{"compound": "C54 TiSi2", "system": "interstitial F (F_i), in the lowest-energy configuration along its migration path", "method": "r²SCAN", "remark": "a rival form or path lies close; not checked against measurements", "defect relaxation volume [Å^3]": 15.3}
{"compound": "amorphous In-Zn-O with In:Zn = 1:5", "system": "Zn atom (bonded to 4 O; 2.60 Å from the defect) at an O vacancy (charge +2; the missing O was bonded to 4 Zn; nearest metals Zn at 1.9 Å, Zn at 2.3 Å, Zn at 2.3 Å, Zn at 2.6 Å and Zn at 3.1 Å)", "method": "HSE06 on r2SCAN geometries", "remark": "such values missed their lab check; a learned potential made the glass", "⁶⁷Zn quadrupole coupling constant (C_Q) [MHz]": -20.0}
{"compound": "C", "space_group": "Fd-3m", "system": "B on C's site at the coherent twin boundary on (111), charge 0, with its carrier, as in a heavily doped crystal", "method": "r²SCAN", "remark": "not checked against measurements", "segregation energy at the site closest to the fault plane (negative = bound) [eV]": -0.111}
{"compound": "gaseous ZnEt(OH)", "system": "name: ethyl(hydroxo)zinc", "method": "ωB97M-V//ωB97X-D3(BJ)", "remark": "not checked against measurements", "vertical ionization potential [eV]": 10.01, "adiabatic ionisation energy [eV]": 9.34}
{"compound": "Ta(NtBu)(NEt2)3 adsorbed on bare Cu(111)", "system": "coverage 0.67 × 10¹⁴ cm⁻², molecular state", "method": "r2SCAN+rVV10", "surface deformation energy [eV]": 0.00, "adsorbate strain energy (distortion/interaction analysis) [eV]": 0.18, "interaction term of the adsorption energy, with adsorbate and surface in their deformed geometries [eV]": -1.75, "change in nonlocal dispersion energy on adsorption [eV]": -1.17}
{"compound": "HBr on clean Ta-terminated θ-TaN(0001)", "system": "coverage 1.12 × 10¹⁴ cm⁻², molecular state", "method": "r2SCAN+rVV10", "remark": "the surface is metastable, as it has a lower form; at best metastable, as a reacted form is lower in r2SCAN+rVV10", "shortest Br-Ta bond length between adsorbate and surface [Å]": 2.70, "maximum adsorption-induced Br–H bond length change [Å]": 0.049}
{"compound": "MoO2Br2* + SiI3* → MoO2Br* + SiBrI3* step on the (112) surface of tetragonal MoSi2 with Si termination", "method": "harmonic transition-state theory on rev-vdW-DF2", "remark": "this method missed its lab check on barriers; the surface itself rearranges; further bonds break past the saddle", "base-10 logarithm of the per-site reverse rate constant in s⁻¹ at 300 °C and unit coverages": 12.4}
{"compound": "gas-phase reaction BiH2Me → BiH2 + Me", "method": "r2SCAN-D4//PBE0-D3(BJ)", "remark": "not checked against measurements", "BDE_298 [kJ/mol]": 185.7}